First-principles data

MVS run on hexagonal Mg₃BN₃, Fe_Mg (4-fold site), 1-in-18 replacement finished: net spin moment of the cell = 4.062 μB, largest spin moment on one atom = 3.496 μB
r²SCAN+SOC run on hexagonal WV₂ (P6₃/mmc, no. 194) finished: volume = 14.1 Å³ per atom
HSE12 run on orthorhombic Ga₆Mn₅ (Immm, no. 71), (0 0 1) slab, slab thickness = 17.7 Å finished: work function = 4.25 eV
MACE-MPA-0 (machine-learned potential) run on orthorhombic PdSr₂Ba (Cmcm, no. 63), (0 0 1) slab, slab thickness = 15.5 Å finished: surface energy = 0.24 J/m²
r²SCAN run on MgPb2S2Se (P3m1), neutral S vacancy (next to 3 Mg and 3 Pb), 24-atom cell, from the pure elements finished: formation energy = 2.98 eV
r²SCAN run on monoclinic Bi₂In₂Au₃ (C2/m, no. 12) finished: shortest distance between two atoms = 2.813 Å
vdW-DF-C09 run on tetragonal CoRh₄ (I4/m, no. 87), (1 1 0) slab, slab thickness = 8.3 Å finished: density of states within about 0.2 eV of the Fermi level = 1.903 states/eV per atom, spin polarisation near the Fermi level = -13.75 %, largest spin moment on one atom = 1.668 μB
r²SCAN run on Zn3PbSe4 (Pm-3m) finished: density = 6.907 g/cm³, mean distance to the nearest neighbour = 2.786 Å, lattice constant a = 5.571 Å, mean distance from Pb to its 6 nearest neighbours = 2.786 Å, mean distance from Zn to its 6 nearest neighbours = 2.786 Å